Simulation summary

Calculations on UNpFeB6 [Pbam] with r2SCAN yield a cell volume per atom of 10.3 A^3/atom.
With HSE06, we obtain for monoclinic TlLu$_6$Sc$_5$O$_{18}$ [#14] a density of 8.01 g/cm^3 and a decomposition energy ΔE$_d$ (compound minus competing phases) of 69 meV per atom.
Calculations on orthorhombic V$_2$OCl$_2$ [#70] with r2SCAN+U yield an incompressibility of 67 GPa.
Calculations on tetragonal KNaPdF$_6$ [#129] with HSE06 yield a calculated bandgap of 4.30 eV.
Calculations on tetragonal USbSe [#129] with r2SCAN+rVV10 yield a density of 9.38 g/cm^3, a decomposition energy ΔE$_d$ (compound minus competing phases) of -106 meV per atom, an atomization energy per atom of 5.02 eV/atom and a DOS at E$_F$ of 0.58 per eV per atom.
With r2SCAN, we obtain for tetragonal Fe$_3$Co$_3$Si$_2$ [#115] a formation energy per atom of -0.38 eV/atom.
Calculations on monoclinic manganese(III) arsenate (MnAsO$_4$) [#15] with r2SCAN+U yield a largest local moment of 3.36 Bohr magnetons, a magnetization of 0.00 T and an energy change from FM to the most stable non-FM ordering of -2 meV per magnetic atom.
With HSEsol, we obtain for monoclinic YAgSn$_2$Se$_4$ [#12] a formation energy per atom of -0.89 eV/atom.
With r2SCAN+rVV10, we obtain for orthorhombic gadolinium tritelluride (GdTe$_3$) [#63] a density of 7.40 g/cm^3, a decomposition energy ΔE$_d$ (compound minus competing phases) of -20 meV per atom, an atomization energy per atom of 4.04 eV/atom and a DOS at E$_F$ of 0.20 per eV per atom.
With r2SCAN+U+V, we obtain for tetragonal cobaltic fluoride (CoF$_3$) [#140] (element: Co) an average Hubbard interaction ⟨U⟩ by the linear-response (LR) method at the r2SCAN level of 6.00 eV and a r2SCAN linear-response inter-site V averaged over the ligands of 1.44 eV.
Calculations on tetragonal LaHf$_4$Zn$_8$ [#139] with r2SCAN (remark: the magnetic order is undecided) yield a largest local moment of 0.24 Bohr magnetons, a magnetization of 0.10 T, a magnitude of the spin polarisation of the Fermi-level density of states of 15 % and an energy change from FM to the most stable non-FM ordering of 5 meV per magnetic atom.
Calculations on tetragonal CuCd$_2$InSe$_4$ [#121] with HSEsol yield a cell volume per atom of 25.9 A^3/atom.
With r2SCAN, we obtain for monoclinic Ca$_2$Pd$_2$Bi [#15] a formation energy per atom of -0.79 eV/atom.
With PBE0, we obtain for cubic ordered RbMg$_{0.5}$Hg$_{0.5}$F$_3$ [#225] a net magnetic moment μ of 0.00 μ_B/atom.
Calculations on LiMn2F6 [C2/c] with PBE yield a density of 3.62 g/cm^3 and an atomization energy per atom of 4.34 eV/atom.
Calculations on tetragonal ordered LiGa$_{0.5}$Al$_{0.5}$S$_2$ [#82] with HSEsol yield a net magnetic moment μ of 0.00 μ_B/atom.